DFT results

We ran CCSD(T)//PBE0-D3(BJ) on the gas-phase reaction CH3CCCCH → CH2CCCCH + H and found that its reaction enthalpy at 298 K is 372.1 kJ/mol.
We ran r²SCAN-D4//PBE0-D3(BJ) on the gas-phase reaction RuI3 → RuI2 + I (remark: not checked against measurements; spin-orbit coupling is treated only roughly) and found that its reaction enthalpy at 298 K is 192.5 kJ/mol.
When the gas-phase reaction AlMeCl2 + HF → AlMeFCl + HCl is calculated with r²SCAN-D4//PBE0-D3(BJ), the reaction enthalpy at 298 K is -25.4 kJ/mol.
We ran r²SCAN+rVV10//PBE0-D3(BJ) on the gas-phase reaction Mo(CH2CHCH2)4 → Mo(CH2CHCH2)2(CH2CHCH) + CH3CHCH2 (remark: not checked against measurements) and found that its reaction enthalpy at 298 K is 152.1 kJ/mol.
When the gas-phase protolysis Ru(C2H5)Cp(CO)2 + HCOOH → Ru(C2H5)(HCOO)(CO)2 + CpH is calculated with ωB97M-V//ωB97X-D3(BJ) (remark: this method missed its lab check on transition metals' reaction enthalpies), the reaction enthalpy at 298 K is 93.8 kJ/mol, the Gibbs energy of reaction at 100 °C and 1 bar is 91.9 kJ/mol, the Gibbs energy of reaction at 200 °C and 1 bar is 91.2 kJ/mol, the Gibbs energy of reaction at 300 °C and 1 bar is 90.5 kJ/mol and the Gibbs energy of reaction at 400 °C and 1 bar is 89.8 kJ/mol.
We ran ωB97M(2)//PBE0-D3(BJ) on the gas-phase reaction SbH2(iPr) → SbH3 + propene (remark: not checked against measurements) and found that its reaction enthalpy at 298 K is 92.3 kJ/mol.
When the gas-phase oxidative addition Rh(Me-amd)(CO)2 + H2 → RhH2(Me-amd)(CO)2 (Me-amd: N,N'-dimethylacetamidinate) is calculated with ωB97M-V//ωB97X-D3(BJ) (remark: this method missed its lab check on transition metals' reaction enthalpies), the reaction enthalpy at 298 K is 27.1 kJ/mol, the Gibbs energy of reaction at 100 °C and 1 bar is 69.0 kJ/mol, the Gibbs energy of reaction at 200 °C and 1 bar is 81.1 kJ/mol, the Gibbs energy of reaction at 300 °C and 1 bar is 93.4 kJ/mol and the Gibbs energy of reaction at 400 °C and 1 bar is 105.8 kJ/mol.
When the gas-phase reaction Cu(hfac)(cod) → Cu(hfac) + cod (cod: 1,5-cyclooctadiene, hfac: hexafluoroacetylacetonate) is calculated with r²SCAN+rVV10//PBE0-D3(BJ) (remark: not checked against measurements), the reaction enthalpy at 298 K is 223.0 kJ/mol.